gaseous LaMe2, name: dimethyllanthanum; binary-encounter-Bethe (BEB) theory on G0W0 levels//ωB97X-D3(BJ) (remark: not checked against measurements); total ionization cross section at an incident electron energy of 8 eV: 1.38 Å²; total ionization cross section at an incident electron energy of 10 eV: 2.82 Å²; total ionization cross section at an incident electron energy of 12 eV: 4.19 Å²; total ionization cross section at an incident electron energy of 15 eV: 6.42 Å²; total ionization cross section at an incident electron energy of 20 eV: 9.42 Å²; total ionization cross section at an incident electron energy of 30 eV: 12.9 Å²
H-covered Ge(110) surface, apart from the reacting sites, reaction Cl* + H* → HCl(g) (recombinative desorption) at two top atoms that face each other across a trough (Ge-Cl and Sn-H), 1.36 nm² cell; rev-vdW-DF2//r²SCAN+rVV10 (remark: not checked against measurements); reaction energy with products at infinite separation: 1.61 eV
otherwise H-covered 4H-SiC(0001) with bilayer steps, reaction CH3Cl(g) → CH3* + Cl* (dissociative adsorption) at two neighbouring atoms of a step's edge (bare C and bare C), 2.62 nm² cell; r²SCAN+rVV10; R(C-C) in the transition-state geometry, new bond: 3.32 Å; TS distance between the Cl and C atoms that become bonded: 1.84 Å; R(C-Cl) in the transition-state geometry, bond broken: 2.26 Å; lower bound on the size of the imaginary frequency along the reaction coordinate at the TS: 512 cm^-1
FSG dielectric (SiOF) with [F] = 7 at.% (Si36F8O68), reaction Si-O + H2S → Si-SH + H-O of one molecule with one Si-O bond, at one 1.61 Å bond picked as typical, with the attacked Si bonded to 4 O, and the leaving O to 2 Si at an angle of 168° to the bond; r²SCAN on r²SCAN+rVV10 geometries (remark: not checked against measurements; the glass is a bond-switching model); pre-reactive complex energy relative to the separated reactants (free molecule and empty glass): 0.46 eV
tetragonal ordered Ga0.5Al0.5Sb (P-4m2), Mg interstitial defect, an ordered alloy; DFT-HSE06 (remark: a further charge may be stable; a lower state may be missing; this method missed its lab check); maximum stable charge state, q_max: 2 e
amorphous phase of In-Ga-Zn-O with 1:4:1 cation stoichiometry, Ga atom (neighbours O at 1.85, 1.95, 1.97 and 2.22 Å; H at 1.57 Å; nearest metal Ga at 3.10 Å; 1.57 Å from the defect) at interstitial H (charge -1; as H on metal; nearest metals Ga at 1.6 Å, Zn at 2.4 Å, Ga at 2.8 Å, Zn at 2.9 Å and Ga at 3.0 Å); LAK ΔSCF on r²SCAN geometries (remark: not checked against measurements; a learned potential made the glass; usually not the lowest form at this charge; without the cell's charged background, about 0.2 eV higher per unit of positive charge); Ga 2p binding energy relative to the average for gallium in the defect-free film: -0.30 eV
amorphous In-Ga-Zn oxide (In:Ga:Zn = 5:1:3), In atom (bonded to 6 O and 1 H; to 5 O without the defect; 1.92 Å from the defect) at an O vacancy holding one H (charge +1; as H on metal; the missing O was bonded to 2 In and 2 Zn; nearest metals In at 1.9 Å, Zn at 2.0 Å, Zn at 2.4 Å, In at 2.6 Å and Ga at 3.5 Å); DFT-r2SCAN (remark: such values missed their lab check, which had only other elements; a learned potential made the glass); ¹¹⁵In C_Q: -162 MHz; quadrupole asymmetry parameter η: 0.27
amorphous InZnO_x (In/Zn = 2/1), O atom (bonded to 2 In and 2 Zn; 2.91 Å from the defect) at an O vacancy (charge +2; the missing O was bonded to 3 In and 1 Zn; nearest metals In at 2.0 Å, Zn at 2.4 Å, In at 2.5 Å, In at 2.6 Å and Zn at 3.2 Å); DFT-r2SCAN (remark: not checked against measurements; a learned potential made the glass; without the cell's charged background, about 0.2 eV higher per unit of positive charge; with the core hole its sign may differ); initial-state O 1s core-level binding energy shift relative to the O average in the defect-free film: 0.19 eV; defect-induced initial-state shift in the O 1s binding energy of the same atom: 0.29 eV
the reaction Ir(EtCp)(cod)* → Ir(cyclo[C(CHCH3)CHCHCHCH])(cod)* + H* on Ir(211) precovered with 5.5 H per nm², 1.82 nm² cell, cod: 1,5-cyclooctadiene; rev-vdW-DF2 (remark: this method missed its lab check on clean surfaces' barriers; the clean surface was searched harder than the layer); coverage-induced shift of the transition-state energy from its clean-surface value, both relative to the gas phase: 1.33 eV
CH3O* → CH3* + O* step on Al-terminated D0₂₃-ZrAl3(110); rev-vdW-DF2 (remark: this method missed its lab check); activation energy from the adsorbed reactant: 1.37 eV
Rh (Fm-3m), step along [1-10] on the (110) surface, unreconstructed, one layer high, from the vicinal (7 7 -1) surface with terraces 13.2 Å wide; DFT-PBEsol (remark: rough, as it depends on the slab's thickness; such dipoles came out smaller than the few measured ones); step dipole per period along the edge (positive values lower the work function): -0.064 D
the reaction CH3CCCCH2* → CH3CC* + CH2C* on Al/Rh-terminated RhAl(110) precovered with 15.8 Al per nm², 1.01 nm² cell; RPBE//rev-vdW-DF2 (remark: not checked against measurements; the surface itself rearranges); ΔE_rxn (species adsorbed separately): 0.68 eV